Computed values

HSE06 gives Ag2CrO4 (Pnma) a computed energy band gap of 2.39 eV. Measurements on it find a band gap of 1.75 eV.

rev-vdW-DF2 gives HfSiTe (P-3m1) a computed energy band gap of 0.00 eV.

HSE06 predicts that Cs2PtP2 (Cmcm) has a computed energy band gap of 1.50 eV.

r2SCAN predicts that SrInAsO (P3m1) has a computed energy band gap of 1.31 eV.

HSE06 gives O6SbSnY (P321) a computed energy band gap of 4.41 eV.

GW (G₀W₀@r2SCAN) gives AgGaS3Zn (Cm) a computed energy band gap of 2.10 eV.

r2SCAN predicts that BBeW (I41md) has a computed energy band gap of 0.00 eV.

HSE06+D3 gives C2KN3 (Cmcm) a computed energy band gap of 4.32 eV.

HSE06 gives Ag2F6RhTl (R3) a computed energy band gap of 3.43 eV.

HSE06 predicts that CsO3Pa (Pm-3m) has a computed energy band gap of 4.78 eV.

HSE06 predicts that AsHMgSr (P3m1) has a computed energy band gap of 2.30 eV.

r2SCAN predicts that TlPb2Nb3O10 (C2/m) has a computed energy band gap of 1.40 eV.

HSE06 gives LiPO3 (Ama2) a computed energy band gap of 7.63 eV.

HSE06 predicts that beta-HO2Sc has a computed energy band gap of 6.30 eV.

HSE06 predicts that Ba2TiSnO6 (R-3m) has a computed energy band gap of 3.99 eV.

HSE06 gives BiGaO3 (Cmc21) (no spin) a computed energy band gap of 4.16 eV.